{"formula": "wurtzite GaN", "sg": "P6₃mc, no. 186", "case": "Ca_Ga-B_Ga pair, charge 0, Cs symmetry, local vibrational mode: the 7th highest of 9, in a phonon gap", "xc": "r2SCAN", "remark": "its lab check passed, but had no case like this", "¹¹B→¹⁰B isotope shift of the harmonic frequency for the defect's B atom [1/cm]": 5.7}